- Sc2RhIrGa4 (Amm2): r2SCAN 4s-projected electron count per Ga site in the occupied bands 1.1, centroid of the occupied Ga 4s PDOS (E_F = 0) -6.98 eV, 4p-projected electron count per Ga site in the occupied bands 2.3, centroid of the occupied Ga 4p PDOS (E_F = 0) -3.33 eV
- LuCuAs2 (P4/nmm, no. 129): r2SCAN 5d-projected electron count per Lu site in the occupied bands 2.3, 4f-projected electron count per Lu site in the occupied bands 14, centroid of the occupied Lu 4f PDOS (E_F = 0) -5.06 eV, 3d-projected electron count per Cu site in the occupied bands 9.7, centroid of the occupied Cu 3d PDOS (E_F = 0) -3.07 eV, 4s-projected electron count per As site in the occupied bands 1.6
- Ba6Au3P (P2_1/c, no. 14): r2SCAN 5p-projected electron count per Ba site in the occupied bands 6.0, centroid of the occupied Ba 5p PDOS (E_F = 0) -14.33 eV, 5d-projected electron count per Au site in the occupied bands 9.9, centroid of the occupied Au 5d PDOS (E_F = 0) -4.53 eV, 3p-projected electron count per P site in the occupied bands 5.0, centroid of the occupied P 3p PDOS (E_F = 0) -1.95 eV
- potassium europium double molybdate (P-1, no. 2): r2SCAN 3p-projected electron count per K site in the occupied bands 6.0, centre of gravity of the occupied K 3p states with respect to the top of the valence band -10.39 eV, 5d-projected electron count per Eu site in the occupied bands 1.1, centre of gravity of the occupied Eu 5d states with respect to the top of the valence band -3.05 eV, 4f-projected electron count per Eu site in the occupied bands 6.2, centre of gravity of the occupied Eu 4f states with respect to the top of the valence band -1.01 eV
- Ba2Au15Sn2 (R-3m, no. 166): r2SCAN 5p-projected electron count per Sn site in the occupied bands 2.8, centroid of the occupied Sn 5p PDOS (E_F = 0) -3.42 eV
- Ba2InAsTe5 (Cmc2_1, no. 36): r²SCAN+rVV10 5p-projected electron count per Ba site in the occupied bands 6.0, centre of gravity of the occupied Ba 5p states with respect to the top of the valence band -12.98 eV, 5s-projected electron count per In site in the occupied bands 1.1, centre of gravity of the occupied In 5s states with respect to the top of the valence band -5.85 eV, 5p-projected electron count per In site in the occupied bands 1.8, centre of gravity of the occupied In 5p states with respect to the top of the valence band -4.41 eV
- KNaPt(CN)4·3H2O (Cc): r²SCAN+rVV10 3p-projected electron count per K site in the occupied bands 6.0, centre of gravity of the occupied K 3p states with respect to the top of the valence band -13.05 eV, 5d-projected electron count per Pt site in the occupied bands 8.5, centre of gravity of the occupied Pt 5d states with respect to the top of the valence band -4.09 eV, 2p-projected electron count per C site in the occupied bands 2.5, centre of gravity of the occupied C 2p states with respect to the top of the valence band -4.96 eV
- Rb2Sr2NpO6 (C2/m, no. 12): r²SCAN+U 4p-projected electron count per Rb site in the occupied bands 6.0, centre of gravity of the occupied Rb 4p states with respect to the top of the valence band -10.01 eV, 6d-projected electron count per Np site in the occupied bands 1.7, centre of gravity of the occupied Np 6d states with respect to the top of the valence band -2.57 eV, 5f-projected electron count per Np site in the occupied bands 3.5, centre of gravity of the occupied Np 5f states with respect to the top of the valence band -1.04 eV
- LaTiGe3 (P6_3/mmc, no. 194): r2SCAN 4s-projected electron count per Ge site in the occupied bands 1.4, centroid of the occupied Ge 4s PDOS (E_F = 0) -8.75 eV, 4p-projected electron count per Ge site in the occupied bands 2.8, centroid of the occupied Ge 4p PDOS (E_F = 0) -2.95 eV
- La2SeF4 (R-3m, no. 166): r2SCAN 5d-projected electron count per La site in the occupied bands 1.1, centre of gravity of the occupied La 5d states with respect to the top of the valence band -4.14 eV, 4f-projected electron count per La site in the occupied bands 0.2, centre of gravity of the occupied La 4f states with respect to the top of the valence band -3.49 eV, 4p-projected electron count per Se site in the occupied bands 4.7, centre of gravity of the occupied Se 4p states with respect to the top of the valence band -0.92 eV
- nickel tungstate (P2_1/c, no. 14): r²SCAN+U 3d-projected electron count per Ni site in the occupied bands 8.2, centre of gravity of the occupied Ni 3d states with respect to the top of the valence band -2.59 eV, 5d-projected electron count per W site in the occupied bands 3.0, centre of gravity of the occupied W 5d states with respect to the top of the valence band -4.92 eV, 2p-projected electron count per O site in the occupied bands 4.9, centre of gravity of the occupied O 2p states with respect to the top of the valence band -3.28 eV
- C4H2O4N2 (P2_1/c, no. 14): r²SCAN+rVV10 2p-projected electron count per N site in the occupied bands 3.7, centre of gravity of the occupied N 2p states with respect to the top of the valence band -5.74 eV